the gas-phase ion-pair formation e⁻ + SnCl2(NMe3) → SnCl2⁻ + NMe3⁺ + e⁻ | ωB97M-V//ωB97X-D3(BJ) (remark: not checked against measurements) | thermochemical threshold energy at 0 K: 7.29 eV
gas-phase dissociative electron attachment e⁻ + SiMeBr → SiBr + CH3⁻ | r2SCAN-D4//ωB97X-D3(BJ) (remark: not checked against measurements) | thermochemical threshold energy at 0 K: 2.98 eV
VOCl + Cl⁻ channel of DEA to gaseous VOCl₂ | CCSD(T)//ωB97X-D3(BJ) (remark: not checked against measurements; some of this molecule's thresholds have a large triples correction) | thermochemical threshold energy at 0 K: 0.73 eV
ion-pair production in the gas phase (e + TiCl(NH₂) → Ti(NH₂)⁺ + Cl⁻ + e) | ωB97M-V//ωB97X-D3(BJ) (remark: not checked against measurements) | thermochemical threshold energy at 0 K: 7.66 eV
the gas-phase dissociative electron attachment e⁻ + InHMeCl → InHCl + CH3⁻ | CCSD(T)//ωB97X-D3(BJ) (remark: not checked against measurements) | thermochemical threshold energy at 0 K: 2.65 eV
gas-phase dissociative ionization e⁻ + BiPh → Bi + Ph⁺ + 2 e⁻ | B2GP-PLYP-D3(BJ)//ωB97X-D3(BJ) (remark: not checked against measurements) | thermochemical threshold energy at 0 K: 10.51 eV
gas-phase dissociative electron attachment e⁻ + InEtCl → InCl + C2H5⁻ | r2SCAN-D4//ωB97X-D3(BJ) (remark: not checked against measurements) | thermochemical threshold energy at 0 K: 0.87 eV
the gas-phase dissociative electron attachment e⁻ + Ta(NtBu)F3 → TaF3 + NtBu⁻ | r2SCAN-D4//ωB97X-D3(BJ) (remark: not checked against measurements) | thermochemical threshold energy at 0 K: 5.64 eV